DFT results

ScYO3 [P63/mmc, #194] by DFT-PBE → theoretical minimum direct band gap 3.347 eV
HfTiO4 [Pmmn, #59], under an applied pressure of 20 GPa by DFT-PBE → theoretical minimum direct band gap 2.315 eV
CrBr3, sheet, +0.5% biaxial strain in its plane by optB86b-vdW → IP 6.4 eV
LiAg3 [P63/mmc] by DFT-PBE → ΔHf -0.1 eV/atom
La5Pb3Br [P63/mcm, #193], keeping the La5Pb3Cl lattice by DFT-PBEsol → average nearest-neighbor distance 3.216 Å, average nearest-neighbor distance at the 8-coordinate Br site 3.153 Å
Hg3AsSe4I [P63mc, #186] by PBE+D3(BJ) → volume per atom 29 Å³ per atom
FeCoNiPt [P4/mmm, #123] by MACE-MPA-0 (machine-learned potential) → bulk elastic modulus 211 GPa
VSnS2Se2 [P3m1, #156], +0.8% isotropic strain within the (0001) plane by r²SCAN+rVV10 → near-Fermi-level density of states (DOS, window half-width ≈ 0.2 eV) 0.375 states/eV per atom, spin polarization around the Fermi energy 76.98 %, highest spin magnetic moment among all atomic sites 1.420 μB
hexagonal close-packed Pt by DFT (LDA) (remark: doubtful) → N(EF) 1.721 states/eV per atom
BaVS3 [P63/mmc, #194] by DFT-PBE (remark: doubtful: it includes the strain energy of another functional's geometry) → ΔHf -1.4 eV/atom
Ba2ZrTiO6 [P4/mmm, #123], -1.5% isotropic strain within the (001) plane by optB88-vdW (remark: doubtful) → mh* (harmonic average over directions) 1.250 m0
PdNi7Si8 [Cm, #8] by DFT-PBEsol → volume per atom 12 Å³ per atom